Calculated properties

## NaCuSe2 [Pnnm, no. 58]
DFT (r2SCAN) results
size of the Cu NMR quadrupolar coupling C_Q: 19.3 MHz
highest ν_NQR(Cu): 9.75 MHz
selenium electric field gradient (V_zz): -31.0 ×10²¹ V/m²
asymmetry parameter η of the Se EFG tensor: 0.35

## TiRu3Al2 [P4/mmm]
DFT (r2SCAN) results
size of the Al NMR quadrupolar coupling C_Q: 1.17 MHz
highest ν_NQR(Al): 0.350 MHz

## Mg2RuGe [P6_3/mmc, no. 194]
DFT (r2SCAN) results
size of the Ru NMR quadrupolar coupling C_Q: 43.8 MHz
highest ν_NQR(Ru): 13.2 MHz
germanium electric field gradient (V_zz): 17.7 ×10²¹ V/m²
asymmetry parameter η of the Ge EFG tensor: 0.00
size of the Ge NMR quadrupolar coupling C_Q: 84.1 MHz
highest ν_NQR(Ge): 14.0 MHz

## RbKAgI3 [P2_1/m, no. 11]
r2SCAN+rVV10 results
size of the K NMR quadrupolar coupling C_Q: 0.603 MHz
highest ν_NQR(K): 0.304 MHz
silver electric field gradient (V_zz): -1.36 ×10²¹ V/m²
asymmetry parameter η of the Ag EFG tensor: 0.93

## NiRuRh [Imm2, no. 44]
DFT (r2SCAN) results
size of the Ru NMR quadrupolar coupling C_Q: 20.4 MHz
highest ν_NQR(Ru): 5.43 MHz
rhodium electric field gradient (V_zz): -2.60 ×10²¹ V/m²
asymmetry parameter η of the Rh EFG tensor: 0.94

## MoNi2Pd [P4/mmm]
DFT (r2SCAN) results
size of the Ni NMR quadrupolar coupling C_Q: 1.62 MHz
highest ν_NQR(Ni): 0.809 MHz
palladium electric field gradient (V_zz): 1.85 ×10²¹ V/m²
asymmetry parameter η of the Pd EFG tensor: 0.00
size of the Pd NMR quadrupolar coupling C_Q: 29.5 MHz
highest ν_NQR(Pd): 8.84 MHz

## CaLaAg [I4mm, no. 107]
DFT (r2SCAN) results
size of the La NMR quadrupolar coupling C_Q: 27.8 MHz
highest ν_NQR(La): 5.96 MHz
silver electric field gradient (V_zz): 1.34 ×10²¹ V/m²
asymmetry parameter η of the Ag EFG tensor: 0.00

## Hf2Ni3Cu4 [C2/m, no. 12]
DFT (r2SCAN) results
size of the Cu NMR quadrupolar coupling C_Q: 16.5 MHz
highest ν_NQR(Cu): 8.53 MHz

## YNi3Co4O12 [Im-3]
r2SCAN+U results
size of the O NMR quadrupolar coupling C_Q: 6.94 MHz
highest ν_NQR(O): 2.08 MHz

## BaAu2ZnIn [I-4m2, no. 119]
DFT (r2SCAN) results
size of the Zn NMR quadrupolar coupling C_Q: 3.82 MHz
highest ν_NQR(Zn): 1.14 MHz
indium electric field gradient (V_zz): -6.64 ×10²¹ V/m²
asymmetry parameter η of the In EFG tensor: 0.00
size of the In NMR quadrupolar coupling C_Q: 124 MHz
highest ν_NQR(In): 20.7 MHz

## Ca6In5N [R-3c, no. 167]
DFT (r2SCAN) results
size of the N NMR quadrupolar coupling C_Q: 0.104 MHz
highest ν_NQR(N): 0.078 MHz

## KSnIO6 [P312]
DFT (r2SCAN) results
size of the O NMR quadrupolar coupling C_Q: 8.62 MHz
highest ν_NQR(O): 2.46 MHz